Calculated properties

With HSE06 ΔSCF on r²SCAN geometries, we obtain for a Zn atom (neighbours O at 1.96, 1.97 and 2.15 Å; H at 1.65 Å; nearest metal Zn at 2.80 Å; 1.65 Å from the defect) at an O vacancy holding one H (charge -1; as H on metal; the missing O was bonded to 4 Zn; nearest metals Zn at 1.6 Å, Zn at 1.8 Å, Zn at 2.1 Å, Zn at 2.3 Å and Zn at 3.1 Å) in amorphous Ga-Zn oxide (Ga:Zn = 1:5) (remark: not checked against measurements; a learned potential made the glass; it may ionize in a larger cell; metals trap two of the electrons, and in HSE06 such forms are almost never as stable as charge +1; without the cell's charged background, about 0.2 eV higher per unit of positive charge) a ΔBE(Zn 2p) relative to the Zn mean in the defect-free film of 0.28 eV.
Calculations on a Zn atom (neighbours O at 1.92, 1.94, 2.01 and 2.05 Å; nearest metal Zn at 2.90 Å) in In-Ga-Zn oxide (amorphous, 1:1:4 metal atomic ratio) (defect-free, quenched sample 5) with LAK ΔSCF on r²SCAN geometries (remark: not checked against measurements; a learned potential made the glass) yield a ΔBE(Zn 2p) relative to the Zn mean in the defect-free film of -0.11 eV.
Calculations on a Zn atom (neighbours O at 1.94, 2.02 and 2.03 Å; H at 1.64 Å; nearest metal Zn at 2.62 Å; 1.64 Å from the defect) at an O vacancy with one H 3.9 Å away (charge -1; as H on metal; the missing O was bonded to 1 In and 3 Zn; the metals nearest to the vacant site are In at 1.7 Å, Zn at 1.8 Å, In at 2.4 Å, In at 2.5 Å and Zn at 3.2 Å) in indium zinc oxide (amorphous, 1 In per 2 Zn) with HSE06 ΔSCF on r²SCAN geometries (remark: not checked against measurements; a learned potential made the glass; it may ionize in a larger cell; metals trap two of the electrons, and in HSE06 such forms are almost never as stable as charge +1; includes a lasting rearrangement of the glass; without the cell's charged background, about 0.2 eV higher per unit of positive charge) yield a ΔBE(Zn 2p) relative to the Zn mean in the defect-free film of 0.36 eV.
Calculations on a Zn atom (bonded to 4 O at 1.93 to 2.03 Å; 2.7 Å from the defect's centre; 0.3 Å into the amorphous HfO2 from the interface) at an O vacancy (charge +2; 2.0 Å into the amorphous InGaZn4O7 from the interface) in a stack of HfO₂ on InGaZn₄O₇ (both amorphous) with PBEsol ΔSCF on HSE06 geometries (remark: atoms' shifts narrowly missed their lab check; one small model of the interface; includes a wider rearrangement of the stack; atoms move off their sites) yield a Zn 2p BE shift vs. the same atom without the defect of 0.33 eV, an initial-state component of the Zn 2p CLS vs. the same atom in the defect-free cell of 0.41 eV and a final-state relaxation contribution to the Zn 2p BE shift vs. the same atom with no defect of -0.08 eV.
Calculations on a Zn atom (with a share of the trapped electrons; neighbours O at 1.97, 2.11 and 2.30 Å; nearest metal Ga at 2.44 Å; 2.33 Å from the defect) at interstitial H (charge -1; as a hydroxyl; nearest metals Zn at 2.2 Å, Zn at 2.3 Å, Ga at 2.4 Å, Ga at 2.5 Å and Zn at 2.6 Å) in gallium zinc oxide (amorphous, 1 Ga per 1 Zn) with HSE06 ΔSCF on r²SCAN geometries (remark: not checked against measurements; a learned potential made the glass; metals trap two of the electrons; includes a lasting rearrangement of the glass; without the cell's charged background, about 0.2 eV higher per unit of positive charge) yield a ΔBE(Zn 2p) relative to the Zn mean in the defect-free film of 0.65 eV.
With HSE06 ΔSCF on r²SCAN geometries, we obtain for a Zn atom (neighbours O at 1.85, 1.85 and 1.91 Å; nearest metal Zn at 2.96 Å; 2.18 Å from the defect) at an O vacancy (charge +2; the missing O was bonded to 1 Ga and 2 Zn; nearest metals Zn at 1.8 Å, Ga at 1.9 Å, Zn at 2.2 Å, Ga at 3.1 Å and Zn at 3.4 Å) in amorphous Ga-Zn oxide (Ga:Zn = 1:2) (remark: not checked against measurements; a learned potential made the glass; includes a lasting rearrangement of the glass; without the cell's charged background, about 0.2 eV higher per unit of positive charge) a ΔBE(Zn 2p) relative to the Zn mean in the defect-free film of 1.00 eV.
Calculations on the metal atom (of those within 4 Å) whose 1s level changes most at an O vacancy (charge +2) in indium zinc oxide (amorphous, 5 In per 1 Zn) with LAK ΔSCF on r²SCAN geometries (remark: not checked against measurements; a learned potential made the glass; without the cell's charged background, about 0.2 eV higher per unit of positive charge; some sites include a lasting rearrangement of the glass) yield a Zn 2p ⟨ΔE_b⟩ over 6 Zn sites (zero at the mean Zn binding energy of the film without defects) of 0.68 eV, a lowest shift in Zn 2p core-electron binding energy (ΔCEBE) among 6 zinc sites, measured from the zinc mean in the defect-free film of 0.42 eV and a XPS binding-energy shift of Zn 2p from the zinc average in the defect-free film (highest value among 6 sites where the probed atom is Zn) of 0.97 eV.
Calculations on a Zn atom (with a share of the trapped electrons; neighbours O at 1.90, 2.02 and 2.09 Å; nearest metal Ga at 2.46 Å; 1.81 Å from the defect) at an O vacancy with one H 2.1 Å away (charge -1; as H on metal; the missing O was bonded to 1 Ga and 3 Zn; the metals nearest to the vacant site are Ga at 1.5 Å, Zn at 1.7 Å, Zn at 1.8 Å, Zn at 2.0 Å and Zn at 3.3 Å) in In-Ga-Zn oxide (amorphous, 1:1:2 metal atomic ratio) with LAK ΔSCF on r²SCAN geometries (remark: not checked against measurements; a learned potential made the glass; it may ionize in a larger cell; metals trap two of the electrons, and in HSE06 such forms are almost never as stable as charge +1; without the cell's charged background, about 0.2 eV higher per unit of positive charge) yield a ΔBE(Zn 2p) relative to the Zn mean in the defect-free film of -0.06 eV.
With LAK ΔSCF on r²SCAN geometries, we obtain for a Zn atom (with a share of the trapped electrons; neighbours O at 1.96, 2.07 and 2.26 Å; nearest metal Zn at 2.45 Å; 1.64 Å from the defect) at an O vacancy (charge 0; the missing O was bonded to 4 Zn; nearest metals Zn at 1.6 Å, Zn at 1.8 Å, Zn at 1.8 Å, Zn at 2.9 Å and Zn at 3.1 Å) in amorphous In-Ga-Zn oxide (In:Ga:Zn = 1:3:6) (remark: not checked against measurements; a learned potential made the glass) a ΔBE(Zn 2p) relative to the Zn mean in the defect-free film of 0.44 eV.
Calculations on the nearest metal to an H on metal at an O vacancy holding one H (charge -1; with two electrons trapped on metals) in In-Ga-Zn oxide (amorphous, 2:1:3 metal atomic ratio) with HSE06 ΔSCF on r²SCAN geometries (remark: not checked against measurements; a learned potential made the glass; without the cell's charged background, about 0.2 eV higher per unit of positive charge; most sites may ionize in a larger cell; some sites aren't minima in HSE06; some sites include a lasting rearrangement of the glass; most sites are probably less stable than at charge +1) yield a mean Zn 2p binding-energy shift of the 3 sites coordinated by 4 O and 1 H, referenced to the mean for Zn in the defect-free film of -0.08 eV.
Calculations on a Zn atom (neighbours O at 1.95, 2.01, 2.08, 2.09 and 2.33 Å; nearest metal Zn at 2.83 Å; 3.82 Å from the defect) at interstitial H (charge +1; as a hydroxyl; nearest metals In at 2.6 Å, Zn at 2.7 Å, In at 2.8 Å, In at 2.8 Å and Ga at 2.9 Å) in In-Ga-Zn oxide (amorphous, 5:1:6 metal atomic ratio) with HSE06 ΔSCF on r²SCAN geometries (remark: not checked against measurements; a learned potential made the glass; without the cell's charged background, about 0.2 eV higher per unit of positive charge) yield a ΔBE(Zn 2p) relative to the Zn mean in the defect-free film of 0.16 eV.